First-principles data

At the RPBE + defect scattering theory level, a Mn_Ru center in Ru (space group #194) (remark: it's magnetic in only some functionals) shows a Δρ_0,avg/c in the dilute limit of 2.11 μΩ cm per at.%. At the RPBE//r²SCAN+rVV10 level, the reaction Cl(g) → Cl(surface) on Cl-covered Mo(110) at a coverage of 10.7 Cl atoms/nm², starting from the clean surface (0.84 nm² cell) (remark: r2SCAN+rVV10 missed its lab check) shows a mean energy of reaction for building up this coverage from zero of -3.22 eV. According to ωB97M-V/SMD//B3LYP-D4 with no outer waters, the complexation reaction [La(H2O)9]³⁺ + C2H6O7P2²⁻ = [La(C2H6O7P2)(H2O)6]⁺ + 3 H2O in water (ligand, in any protonation state: 1-hydroxyethane-1,1-diphosphonate) (remark: this method missed its lab check; the method's mean absolute error on like measurements is 8.1 log units) has a log K for binding at 25 °C of 13.7 and a standard Gibbs free energy change for the reaction at 25 °C of -78.2 kJ mol⁻¹. According to transition-state theory on r²SCAN-D4//PBE0-D3(BJ), the gas-phase reaction HfCp(NMe2)3 + HF → HfCpF(NMe2)2 + HNMe2 (remark: not checked against measurements; the reactants first form a complex; the barrier from the reactants' complex may be much higher) has a common logarithm of the pseudo-unimolecular rate constant in s⁻¹ at 300 °C with the co-reactant at 100 Pa of 6.9 and a common logarithm of the pseudo-unimolecular rate constant in s⁻¹ at 400 °C with the co-reactant at 100 Pa of 6.1. According to transition-state theory on rev-vdW-DF2//r²SCAN+rVV10, the reaction C2F3O2* + H* → CF3COOH at a full inhibitor layer of CF3COOH (bound by CF3COOH + OH* → C2O2F3* + H2O; 3.4 per nm²) on a-SiO2 with a surface OH coverage of 4.1 per nm² (1.45 nm² cell) (remark: r2SCAN+rVV10 missed its lab check on layers' densities and losses; a lower path may exist; one patch of a glass that a learned potential made; the products lie above the transition state; the slab has a lower form) has an Arrhenius activation energy for the forward reaction (250 °C) of 0.41 eV and a log10(k_f/s⁻¹) at 250 °C of 8.3. According to RPBE//rev-vdW-DF2, the reaction SiClF3* → SiF3* + Cl* on Si-terminated Mo3Si(110) (remark: the reactant is unbound in this method, so this means little) has a barrier height from the adsorbed reactant to the transition state of 0.72 eV. According to optB88-vdW//rev-vdW-DF2, the reaction Ti(N(CH3)2)4(g) + 7 AlH3(N(CH3)3)(g) → Al3Ti(s) + 4 AlH2(N(CH3)2)(g) + 7 N(CH3)3(g) + 13/2 H2(g) (remark: this method missed its lab check, putting depositions too far uphill) has an electronic energy change of the reaction, ΔE of 3.12 eV, a reaction free energy at 200 °C with each gas at 1 bar of -3.10 eV, a reaction free energy at 300 °C with each gas at 1 bar of -4.28 eV and a reaction free energy at 400 °C with each gas at 1 bar of -5.47 eV. At the RPBE//r²SCAN+rVV10 level, the ligand transfer F* + HBr → Br* + HF, which hands Br to a top Zn atom (originally bonded to 4 F and 1 O) on fluorinated wurtzite ZnO (10-10) surface with an F coverage of 11.9 nm⁻² (1.34 nm² cell) (remark: r2SCAN+rVV10 missed its lab check on barriers; a higher saddle may lie on the way; the saddle covers only a later part of the step; the saddle covers only part of the step; the surface is metastable, as it has a lower form) shows a reverse activation energy from the adsorbed products of 0.92 eV.